Computed values

According to vdW-DF-cx, a neutral Nb-on-Sn antisite (site 1 of 2) in a sheet of NbSn3S8 (36-atom cell) has a density of states N(E) averaged over approximately EF ± 0.4 eV of 0.205 states/eV per atom.